At the r²SCAN+rVV10 level, glassy 76.5SiO2·19.1B2O3·4.3Al2O3 (remark: a learned potential made the glass; this method failed its lab check; its conductivities tend to be low) shows a thermal conductivity (Allen-Feldman, 600 K) of 0.990 W m-1 K-1. At the r²SCAN+rVV10 level, amorphous Sn74In15Zn11 oxide (remark: a learned potential made the glass; this method failed its lab check; its conductivities tend to be low) shows a thermal conductivity (Allen-Feldman, 600 K) of 0.934 W m-1 K-1. At the r²SCAN+rVV10 level, glassy Ge5Si15Te45S35 (remark: a learned potential made the glass; the alloy has partly unmixed; this method failed its lab check; its conductivities tend to be low) shows a thermal conductivity (Allen-Feldman, 600 K) of 0.132 W m-1 K-1. At the r²SCAN+rVV10 level, glassy 68.4SnO2·31.6In2O3 (remark: a learned potential made the glass; this method failed its lab check; its conductivities tend to be low) shows a thermal conductivity (Allen-Feldman, 600 K) of 0.910 W m-1 K-1. According to r²SCAN+rVV10, glassy Si31As19Te13Se37 (remark: a learned potential made the glass; this method failed its lab check; its conductivities tend to be low) has a thermal conductivity (Allen-Feldman, 100 K) of 0.125 W m-1 K-1, a thermal conductivity (Allen-Feldman, 150 K) of 0.136 W m-1 K-1, a thermal conductivity (Allen-Feldman, 200 K) of 0.143 W m-1 K-1, a thermal conductivity (Allen-Feldman, 250 K) of 0.146 W m-1 K-1, a thermal conductivity (Allen-Feldman, 400 K) of 0.151 W m-1 K-1 and a thermal conductivity (Allen-Feldman, 500 K) of 0.153 W m-1 K-1. According to r²SCAN+rVV10, glassy 95SiO2·5GeO2 (remark: a learned potential made the glass; the cells have voids; this method failed its lab check; its conductivities tend to be low) has a thermal conductivity (Allen-Feldman, 100 K) of 0.467 W m-1 K-1, a thermal conductivity (Allen-Feldman, 150 K) of 0.641 W m-1 K-1, a thermal conductivity (Allen-Feldman, 200 K) of 0.760 W m-1 K-1, a thermal conductivity (Allen-Feldman, 250 K) of 0.846 W m-1 K-1, a thermal conductivity (Allen-Feldman, 400 K) of 0.999 W m-1 K-1 and a thermal conductivity (Allen-Feldman, 500 K) of 1.06 W m-1 K-1. According to r²SCAN+rVV10, glassy 58.6ZrO2·14.9La2O3·13.8TiO2·12.6SiO2 (remark: a learned potential made the glass; this method failed its lab check; its conductivities tend to be low) has a thermal conductivity (Allen-Feldman, 600 K) of 0.961 W m-1 K-1. At the r²SCAN+rVV10 level, amorphous Ge25Sb20Te55 (remark: a learned potential made the glass; this method failed its lab check; its conductivities tend to be low) shows a thermal conductivity (Allen-Feldman, 600 K) of 0.156 W m-1 K-1. At the r²SCAN+rVV10 level, glassy Ge32Te20S48 (remark: a learned potential made the glass; this method failed its lab check; its conductivities tend to be low) shows a thermal conductivity (Allen-Feldman, 100 K) of 0.142 W m-1 K-1, a thermal conductivity (Allen-Feldman, 150 K) of 0.156 W m-1 K-1, a thermal conductivity (Allen-Feldman, 200 K) of 0.163 W m-1 K-1, a thermal conductivity (Allen-Feldman, 250 K) of 0.167 W m-1 K-1, a thermal conductivity (Allen-Feldman, 400 K) of 0.172 W m-1 K-1 and a thermal conductivity (Allen-Feldman, 500 K) of 0.174 W m-1 K-1. According to r²SCAN+rVV10, glassy Si0.84Sr0.16O0.349N0.994 (remark: a learned potential made the glass; this method failed its lab check; its conductivities tend to be low) has a thermal conductivity (Allen-Feldman, 100 K) of 0.376 W m-1 K-1, a thermal conductivity (Allen-Feldman, 150 K) of 0.583 W m-1 K-1, a thermal conductivity (Allen-Feldman, 200 K) of 0.740 W m-1 K-1, a thermal conductivity (Allen-Feldman, 250 K) of 0.857 W m-1 K-1, a thermal conductivity (Allen-Feldman, 400 K) of 1.06 W m-1 K-1 and a thermal conductivity (Allen-Feldman, 500 K) of 1.14 W m-1 K-1. At the r²SCAN+rVV10 level, glassy Ge5As21Te74 (remark: a learned potential made the glass; this method failed its lab check; its conductivities tend to be low) shows a thermal conductivity (Allen-Feldman, 600 K) of 0.129 W m-1 K-1. According to r²SCAN+rVV10, glassy 48.1Al2O3·19.3SiO2·17.8HfO2·14.8SrO (remark: a learned potential made the glass; this method failed its lab check; its conductivities tend to be low) has a thermal conductivity (Allen-Feldman, 600 K) of 1.16 W m-1 K-1. According to r²SCAN+rVV10, glassy 66SiO2·20MgO·14GeO2 (remark: a learned potential made the glass; the cells have voids; this method failed its lab check; its conductivities tend to be low) has a thermal conductivity (Allen-Feldman, 600 K) of 1.01 W m-1 K-1. At the r²SCAN+rVV10 level, amorphous Si12Se88 (remark: a learned potential made the glass; this method failed its lab check; its conductivities tend to be low) shows a thermal conductivity (Allen-Feldman, 600 K) of 0.131 W m-1 K-1. According to r²SCAN+rVV10, glassy 55.8SnO2·23.2ZnO·15.8SiO2·5.3In2O3 (remark: a learned potential made the glass; this method failed its lab check; its conductivities tend to be low) has a thermal conductivity (Allen-Feldman, 100 K) of 0.414 W m-1 K-1, a thermal conductivity (Allen-Feldman, 150 K) of 0.546 W m-1 K-1, a thermal conductivity (Allen-Feldman, 200 K) of 0.635 W m-1 K-1, a thermal conductivity (Allen-Feldman, 250 K) of 0.696 W m-1 K-1, a thermal conductivity (Allen-Feldman, 400 K) of 0.792 W m-1 K-1 and a thermal conductivity (Allen-Feldman, 500 K) of 0.822 W m-1 K-1. According to r²SCAN+rVV10, amorphous Zr67Si33 oxide (remark: a learned potential made the glass; this method failed its lab check; its conductivities tend to be low) has a thermal conductivity (Allen-Feldman, 600 K) of 1.00 W m-1 K-1.